[r²SCAN+rVV10] hydroxylated monoclinic HfO2(001), with 7.6 bridging OH per nm², C atom (in C7H12HfNO; bonded to 3 H and N; one of 2 alike) of the adsorbed product of the step O-Hf(C5H5)(NMe2)2* + H2O → O-Hf(C5H5)(NMe2)(OH)* + HNMe2 (earlier: HfCp(NMe2)3 binds at O-H and loses NMe2 as HNMe2), coverage 0.95 per nm² (remark: the product may have lower forms): shortest bond length C-H = 1.09 Å, longest bond length C-H = 1.10 Å, bond length C-N = 1.46 Å, height above the adsorbate-free surface's top heavy atom = 2.0 Å
[r²SCAN+rVV10] clean Cu(111), C atom (in CH3N; bonded to 3 H and N) of the adsorbed product of the step NMe2* → NMe* + CH3* (earlier: NMe2 is adsorbed alone), adsorption density 1.14 nm⁻² (remark: the product may have lower forms): shortest bond length C-H = 1.09 Å, longest bond length C-H = 1.10 Å, bond length C-N = 1.45 Å, height above the adsorbate-free surface's top heavy atom = 2.7 Å
[r²SCAN+rVV10] O-covered Mo(110) (0.50 ML, threefold sites, 2×1), C atom (in C4H10N; bonded to 3 H and C; C-C 1.51 Å) of reacted Hf(NEt2)4 (split into C12H30HfN3 (on O) and C4H10N (on Mo)), adsorption density 0.55 nm⁻² (remark: other products may be lower): shortest bond length C-H = 1.09 Å, longest bond length C-H = 1.11 Å, height above the adsorbate-free surface's top heavy atom = 1.7 Å